First-principles data

Task: estimate the HSE06 result for monoclinic BaLa$_2$O$_{14}$Te$_5$ (C2/c).
Answer: calculated least direct gap 4.76 eV

Q: What does RPBE give for the (101) surface plane of tetragonal BiIn$_4$Te$_3$ (I4/mmm) (remark: perhaps lowered by a distortion)?
A: The surface energy is 0.15 J/m2.

Task: estimate the r²SCAN+rVV10 result for monoclinic La$_2$MgO$_6$Pd (P2$_1$/c).
Answer: formation energy -2.77 eV/atom

Q: What does r²SCAN+U give for monoclinic Mg$_3$MnO$_4$ (C2/m)?
A: The calculated least direct gap is 3.36 eV.

Task: estimate the r²SCAN+rVV10 result for rhombohedral K$_2$Si (R-3m).
Answer: shear modulus 7 GPa and Young's modulus 18 GPa

Task: estimate the r²SCAN+rVV10 result for tetragonal PtSb$_8$Te$_7$U$_8$ (I4mm).
Answer: magnetic moment 0.90 μB/atom

Task: estimate the r2SCAN result for a neutral gallium monovacancy in orthorhombic C$_2$GaSnV$_4$ (Pmmn) (Ga-rich).
Answer: formation energy 1.24 eV

Q: What does a search for surface states (r²SCAN) give for pyrochlore Nd$_2$O$_7$Pt$_2$ (remark: may differ on a face or cut of like energy; 4f levels left out)?
A: The calculated part of the gap that surface states fill is 1.41 eV.